Computed values

formula & symmetry & theory & result \\
\hline
triclinic CuZn2(AsO4)2 & No. 2 & r2SCAN+U & maximum zone-center phonon frequency without the nonanalytic correction 870 cm-1; relative contribution of the strongest band to the total infrared intensity 18 %; integrated intensity of the strongest infrared band 1206 km/mol per formula unit; total integrated infrared absorption intensity per unit volume 42.35 km/mol per Å³; frequency of the most intense IR-active mode 777 cm-1 \\
BaSeO4 & Pnma & r2SCAN+rVV10 & maximum zone-center phonon frequency without the nonanalytic correction 936 cm-1; differential Raman cross-section per unit volume of the most intense peak between 120 and 400 cm⁻¹ 57.9 10⁻⁹ per cm and steradian; fraction of the full spectrum's integrated Raman intensity due to the strongest line from 120 to 400 cm⁻¹ 12 %; Raman efficiency summed over all non-longitudinal modes between 120 and 400 cm⁻¹ 122.9 10⁻⁹ per cm and steradian \\
rhombohedral Li2SrAl2Sn2 & No. 166 & r2SCAN meta-GGA & maximum zone-center phonon frequency without the nonanalytic correction 348 cm-1; lowest optical phonon frequency 79 cm-1; frequency of Sr vibrating in phase with its periodic images 92.2 cm-1 \\
monoclinic MnFe2Cl8 & No. 12 & r2SCAN+U+rVV10 & maximum zone-center phonon frequency without the nonanalytic correction 426 cm-1; relative contribution of the strongest band to the total infrared intensity 24 %; integrated intensity of the strongest infrared band 390 km/mol per formula unit; total integrated infrared absorption intensity per unit volume 5.68 km/mol per Å³ \\
Ni2Mn3O8 & C2/m & r2SCAN+U & maximum zone-center phonon frequency without the nonanalytic correction 717 cm-1; relative contribution of the strongest band to the total infrared intensity 19 %; integrated intensity of the strongest infrared band 2023 km/mol per formula unit; total integrated infrared absorption intensity per unit volume 81.31 km/mol per Å³; frequency of the most intense IR-active mode 472 cm-1 \\
triclinic Al23B50 & No. 2 & r2SCAN meta-GGA & maximum zone-center phonon frequency without the nonanalytic correction 1001 cm-1; lowest optical phonon frequency 175 cm-1; root-mean-square vibrational frequency 590 cm-1 \\
NaPt3Ga2 & P6/mmm & r2SCAN meta-GGA & maximum zone-center phonon frequency without the nonanalytic correction 259 cm-1; lowest optical phonon frequency 36 cm-1; frequency of Na vibrating in phase with its periodic images 126.8 cm-1 \\
orthorhombic YZr2Bi & No. 63 & r2SCAN meta-GGA & maximum zone-center phonon frequency without the nonanalytic correction 214 cm-1; lowest optical phonon frequency 55 cm-1; root-mean-square vibrational frequency 136 cm-1 \\
orthorhombic CaAgSb & No. 62 & r2SCAN meta-GGA & maximum zone-center phonon frequency without the nonanalytic correction 211 cm-1 \\
ZrTa2C2 & Immm & r2SCAN meta-GGA & maximum zone-center phonon frequency without the nonanalytic correction 645 cm-1; lowest optical phonon frequency 152 cm-1; root-mean-square vibrational frequency 410 cm-1 \\
tetragonal MgRuSn4 & No. 140 & r2SCAN meta-GGA & maximum zone-center phonon frequency without the nonanalytic correction 280 cm-1 \\
orthorhombic sodium monosulfide (Na2S) & No. 62 & rev-vdW-DF2 & maximum zone-center phonon frequency without the nonanalytic correction 254 cm-1 \\
NaAg3Ga2 & P6/mmm & r2SCAN meta-GGA & maximum zone-center phonon frequency without the nonanalytic correction 208 cm-1; lowest optical phonon frequency 43 cm-1; frequency of Na vibrating in phase with its periodic images 123.8 cm-1 \\